Simulation summary

Pt<sub>9</sub>Zr<sub>2</sub>Y in P4/mmm, tetragonal, neutral Pt vacancy (site 3 of 4), 24 atoms per supercell, pure elements as reference | PBEsol | E<sub>form</sub> 2.50 eV
Cu<sub>2</sub>Au<sub>3</sub>Ge in P4/mmm, tetragonal, (110) face, 4.4 Å thick layer | PBEsol (remark: doubtful) | density of states within about 0.2 eV of the Fermi energy 0.340 states/eV per atom
Ni<sub>7</sub>Co in Fm-3m, cubic | MEAM (force field) | enthalpy of mixing ΔH<sub>mix</sub> with respect to pure Fm-3m nickel and Fm-3m cobalt -4.787 meV per atom | Poisson's ratio (Hill) 0.292 | longitudinal wave velocity of the polycrystalline aggregate 6.000 km s⁻¹ | polycrystalline shear wave velocity 3.252 km s⁻¹ | θ<sub>D</sub>^el 486.5 K
Co<sub>2</sub>ZrP<sub>2</sub>, (100) slab, ≈7-Å-thick layer with the outermost Co substituted by Cu, indices in the ordered crystal's lattice basis | HSE12 | density of states within about 0.2 eV of the Fermi energy 0.317 states/eV per atom
Nb14MoIn in P4/mmm, V substituting for Nb (site 2 of 5), 1 in 28 | r²SCAN | substitution energy E<sub>sub</sub> 0.40 eV
ordered Mg<sub>0.4</sub>Zn<sub>0.6</sub>Se in I-4m2, tetragonal, (100) face, 4.1 Å thick layer | WC | valence band maximum below the vacuum level 6.06 eV
stannite ZnCu<sub>2</sub>GeTe<sub>4</sub>, Pb atom occupying a Cu lattice site, 1 out of 8 | LDA (remark: doubtful: it includes the strain energy of another functional's geometry) | substitution energy E<sub>sub</sub> 1.36 eV
CdHg2Te3 in F222, (110) surface, 7.5 Å film | HSE06 (remark: doubtful) | work function φ 4.56 eV